Computed values

## Pt_6 cluster on the clean MgO(100) surface, most stable configuration found, no reaction with the surface
rev-vdW-DF2 results
remark: the same calculation in r2SCAN+rVV10 missed its lab check
per-atom dissociation energy of the supported cluster into isolated adatoms: 1.45 eV
E_(N−1) + E1 − EN (adsorbed clusters and isolated adatom): 1.94 eV
E_form per atom (vs. bulk metal): 1.80 eV
splitting energy into 4-atom + 2-atom adsorbed clusters: 3.28 eV
splitting energy into 3-atom + 3-atom adsorbed clusters: 3.06 eV

## Ag_3 on clean Ge(100)-p(2×2) with buckled dimers, most stable configuration found, no reaction with the surface
rev-vdW-DF2 results
remark: the same calculation in r2SCAN+rVV10 missed its lab check; may include a change of the surface itself
per-atom dissociation energy of the supported cluster into isolated adatoms: 0.38 eV
E_form per atom (vs. bulk metal): 0.46 eV
cohesive energy per atom of the adsorbed cluster, including its bonding to the surface, vs. free atoms (positive = bound): 2.30 eV

## a 3-atom Ta cluster on bare TiN(111), ending in Ti, lowest form found, unreacted with the surface
RPBE results
remark: the same calculation in r2SCAN+rVV10 missed its lab check; the program warned about an electronic state; the slab's magnetism may be an artefact
per-atom dissociation energy of the supported cluster into isolated adatoms: 0.86 eV
E_(N−1) + E1 − EN (adsorbed clusters and isolated adatom): 1.29 eV

## Mn_6 on clean monoclinic HfO2(-111), most stable configuration found, no reaction with the surface
r²SCAN+rVV10 results
remark: this method missed its lab check; rests on an intact structure that is metastable against reacting with the surface; the flat form isn't level
per-atom dissociation energy of the supported cluster into isolated adatoms: 0.74 eV
E_(N−1) + E1 − EN (adsorbed clusters and isolated adatom): 1.26 eV

## Ag_3 cluster adsorbed on Ag(111), most stable configuration found, no reaction with the surface
DFT (PBEsol) results
remark: the same calculation in r2SCAN+rVV10 missed its lab check
per-atom dissociation energy of the supported cluster into isolated adatoms: 0.15 eV
E_(N−1) + E1 − EN (adsorbed clusters and isolated adatom): 0.30 eV
E_form per atom (vs. bulk metal): 0.60 eV
cohesive energy per atom of the adsorbed cluster, including its bonding to the surface, vs. free atoms (positive = bound): 2.49 eV

## a 2-atom Cu cluster on bare tetragonal W2N(001), of the β-Mo2N type, lowest form found, unreacted with the surface
r²SCAN+rVV10 results
remark: this method missed its lab check; the program warned about an electronic state; the slab's magnetism may be an artefact; the surface is metastable, as it has a lower form
per-atom dissociation energy of the supported cluster into isolated adatoms: -0.28 eV
E_(N−1) + E1 − EN (adsorbed clusters and isolated adatom): -0.56 eV
E_form per atom (vs. bulk metal): 0.52 eV
cohesive energy per atom of the adsorbed cluster, including its bonding to the surface, vs. free atoms (positive = bound): 3.62 eV

## 5-atom antimony nucleus on α-cristobalite SiO2(101) bearing 4.9 single (non-geminal) silanols per nm², most stable configuration found, no reaction with the surface
DFT (PBEsol) results
remark: the same calculation in r2SCAN+rVV10 missed its lab check
per-atom dissociation energy of the supported cluster into isolated adatoms: 2.46 eV
E_(N−1) + E1 − EN (adsorbed clusters and isolated adatom): 1.78 eV
cohesive energy per atom of the adsorbed cluster, including its bonding to the surface, vs. free atoms (positive = bound): 2.50 eV
splitting energy into 3-atom + 2-atom adsorbed clusters: 2.52 eV

## tantalum cluster (n = 6) on a monolayer WSe2 support, most stable configuration found, no reaction with the surface
r²SCAN+rVV10 results
remark: this method missed its lab check; rests on an intact structure that is metastable against reacting with the surface
per-atom dissociation energy of the supported cluster into isolated adatoms: 3.39 eV
splitting energy into 4-atom + 2-atom adsorbed clusters: 6.78 eV

## 5-atom Mo cluster on a θ-TaN(0001) slab whose next N plane is replaced entirely by NH, most stable configuration found, no reaction with the surface
DFT (PBEsol) results
remark: the same calculation in r2SCAN+rVV10 missed its lab check; a much lower form may have been missed; rests on an intact structure that is metastable against reacting with the surface; an idealized termination
per-atom dissociation energy of the supported cluster into isolated adatoms: 0.85 eV
E_(N−1) + E1 − EN (adsorbed clusters and isolated adatom): 0.42 eV
E_form per atom (vs. bulk metal): 2.57 eV
cohesive energy per atom of the adsorbed cluster, including its bonding to the surface, vs. free atoms (positive = bound): 4.55 eV
splitting energy into 3-atom + 2-atom adsorbed clusters: 1.59 eV

## 3-atom Rh nucleus on a Ti(0001) substrate, most stable configuration found, no reaction with the surface
RPBE results
remark: the same calculation in r2SCAN+rVV10 missed its lab check; the slab's magnetism may be an artefact
per-atom dissociation energy of the supported cluster into isolated adatoms: -0.04 eV
E_(N−1) + E1 − EN (adsorbed clusters and isolated adatom): -0.09 eV
E_form per atom (vs. bulk metal): -1.13 eV
cohesive energy per atom of the adsorbed cluster, including its bonding to the surface, vs. free atoms (positive = bound): 6.12 eV

## Zn_6 cluster on the clean AlN(10-10) surface, most stable configuration found, no reaction with the surface
HSE06+D3(BJ)//r²SCAN+rVV10 results
remark: the same calculation in r2SCAN+rVV10 missed its lab check; a larger cell may hold a lower, longer shape
per-atom dissociation energy of the supported cluster into isolated adatoms: 0.17 eV
cohesive energy per atom of the adsorbed cluster, including its bonding to the surface, vs. free atoms (positive = bound): 1.21 eV
splitting energy into 4-atom + 2-atom adsorbed clusters: 0.97 eV

## 6-atom Ir nucleus on a Ru(0001) substrate, most stable configuration found, no reaction with the surface
RPBE results
remark: the same calculation in r2SCAN+rVV10 missed its lab check; a larger cell may hold a lower, longer shape
per-atom dissociation energy of the supported cluster into isolated adatoms: 0.54 eV
E_(N−1) + E1 − EN (adsorbed clusters and isolated adatom): 1.11 eV
E_form per atom (vs. bulk metal): 0.56 eV
cohesive energy per atom of the adsorbed cluster, including its bonding to the surface, vs. free atoms (positive = bound): 5.97 eV
splitting energy into 4-atom + 2-atom adsorbed clusters: 1.56 eV
splitting energy into 3-atom + 3-atom adsorbed clusters: 1.50 eV